First-principles data

F-43m GaP (110) deposited on Fd-3m MgAl2O4 (110) by r2SCAN+rVV10 => work of separation 1.18 J/m², shortest distance across 1.93 Å, interface dipole 1.17 eV
monolayer WTeS stacked on monolayer MoTeS by r2SCAN+rVV10 with HSE06 band edges (remark: this method failed a lab check: barrier for holes) => hole barrier from the lower sheet into the upper -0.161 eV
Mg on AlAs (001) by r2SCAN with HSE06 band edges (remark: this method failed a lab check: a barrier's change between two contacts on one III–V crystal; this method failed a lab check: a barrier's change between two nitrides or other such compounds on Si or Ge) => electron barrier 0.764 eV, hole barrier 1.23 eV
monolayer WS2 on Co(10-10) by r2SCAN+rVV10 => unrelaxed work of separation 1.11 J/m², spacing 2.09 Å, work function of the contact 4.84 eV, change of vacuum level on adding the sheet -0.312 eV
Fm-3m CaO (100) deposited on F-43m GaAs (110) by r2SCAN+rVV10 => work of separation 0.467 J/m², shortest distance across 1.92 Å, interface dipole -1.80 eV
C2/m Gd3BiO3 (100) deposited on P31c Si3N4 (10-10) by r2SCAN+rVV10 with HSE06 band edges (remark: 4f levels left out) => valence offset (film less substrate) 3.66 eV, conduction offset (film less substrate) -1.86 eV
Fm-3m ZrN(100) on I-42d CuInTe2(001) by r2SCAN+rVV10 => shortest distance across 2.87 Å, interface dipole -3.38 eV
I-42d ZnSnAs2 (110) deposited on C2/m As2Te3 (201) by r2SCAN+rVV10 with HSE06 band edges => valence offset (film less substrate) 0.183 eV, conduction offset (film less substrate) 0.162 eV